Calculated properties

| Formula | Space group | Case | Theory | Remark | Substitution energy [eV] |
|---|---|---|---|---|---|
| In5AlP4As2 | Cm, #8 | Sn-for-In substitution (SnIn) (site 5 of 5), 1 in every 15 substituted | DFT (r2SCAN) | doubtful | 1.35 |
| 8H-ZnS | P6_3mc, #186 | Se-for-S substitution (SeS) (site 1 of 4), 1 in every 24 substituted | DFT (LDA) | doubtful: it includes the strain energy of another functional's geometry | 0.58 |
| greenockite (CdS) | - | P-for-S substitution (PS), doped at 1 in 18, biaxially strained by +0.75% in the (0001) plane | DFT-PBE | - | 2.35 |
| LuNi2B2C | I4/mmm | O substituting for B, 1 in 10 | DFT-PBE | doubtful: it includes the strain energy of another functional's geometry | 1.41 |
| CuPt-type Ga2AsSb | - | Ge-for-As substitution (GeAs), 1 in every 7 substituted | r2SCAN+SOC | doubtful: it includes the strain energy of another functional's geometry | 0.93 |
| KCu4As2 | R-3m, #166 | Sn-for-As substitution (SnAs), 1 in every 8 substituted | PET-OMAD-S (machine-learned potential) | - | 0.61 |
| GeSi3 | P2/m | B substituting for Si (next to 1 Ge and 3 Si), 1 in 24 | r2SCAN+SOC | doubtful: it includes the strain energy of another functional's geometry | 0.89 |
| NbWSe4 | P-6m2, #187 | Bi-for-W substitution (BiW), 1 in every 4 substituted | r2SCAN+D3(BJ) | - | 3.98 |
| WNbS2Se2 | P3m1, #156 | P-for-Se substitution (PSe) (next to 3 Nb), 1 in every 8 substituted | PBE+D3(BJ) | - | 1.54 |
| PtPdSi2 | Pmc21 | Bi substituting for Si (next to 4 Pd, 2 Pt and 2 Si), 1 in 16 | MACE-MPA-0 (machine-learned potential) | - | 1.71 |
| In4GaAlP6 | Pm | C substituting for P (next to 2 Ga and 2 In), 1 in 12 | PW91 | doubtful: it includes the strain energy of another functional's geometry | 3.33 |
| Li6CdTl5 | P3m1, #156 | Sn-for-Tl substitution (SnTl) (site 5 of 5), 1 in every 15 substituted | DFT-PBE | doubtful: it includes the strain energy of another functional's geometry | -0.27 |
| Li2S | Immm, #71 | Bi-for-S substitution (BiS), doped at 1 in 8, biaxially strained by +3.6% in the (110) plane | SCAN | doubtful: it includes the strain energy of another functional's geometry | 4.75 |
| NaTl-type LiZn | Fd-3m | Cd substituting for Zn, 1 in 16 | DFT-PBE | - | -0.01 |
| KHgAs | P6_3/mmc, #194 | Ga-for-Hg substitution (GaHg), 1 in every 8 substituted | DFT (r2SCAN) | - | 0.18 |
| Ti3Al | P6_3/mmc, #194 | Fe-for-Al substitution (FeAl), 1 in every 6 substituted | DFT-PBEsol | - | 1.61 |
| YSc2In2N5 | R-3m, #166 | Pb-for-In substitution (PbIn), 1 in every 6 substituted | PET-OMat-S (machine-learned potential) | - | 2.20 |
| Mg3NH3 | Pm-3m, #221 | Cd-for-Mg substitution (CdMg), 1 in every 12 substituted | DFT-PBEsol | - | 2.18 |
| ZrWC | P3m1, #156 | Mn-for-Zr substitution (MnZr), 1 in every 9 substituted | DFT-PBEsol | doubtful: it includes the strain energy of another functional's geometry | 1.49 |
| Pb3GeSi3C5 | P3m1, #156 | Bi-for-Pb substitution (BiPb) (site 1 of 3), 1 in every 9 substituted | vdW-DF-C09 | doubtful: it includes the strain energy of another functional's geometry | 0.80 |
| AlAs | I-4m2, #119 | Ge-for-As substitution (GeAs), doped at 1 in 27, biaxially strained by -1% in the (001) plane | PET-OMat-S (machine-learned potential) | - | 1.56 |
| Hf3ZrO8 | Pmm2, #25 | Cl-for-O substitution (ClO) (site 6 of 6), 1 in every 16 substituted | SevenNet-0 (machine-learned potential) | - | 4.05 |
| Cu2SnBi | P-6m2, #187 | In-for-Sn substitution (InSn), 1 in every 8 substituted | AM05 | doubtful: it includes the strain energy of another functional's geometry | 0.13 |
| 3C-SiC | - | In-for-Si substitution (InSi), 1 in every 27 substituted | PBE+D3 | doubtful: it includes the strain energy of another functional's geometry | 4.43 |